Calculated properties

Within r2SCAN, TiVCoAl [F-43m] is found to have a mean Ti Bader volume of 10.3 Å^3, a mean V Bader volume of 13.6 Å^3, a mean Co Bader volume of 19.5 Å^3 and a mean Al Bader volume of 10.7 Å^3.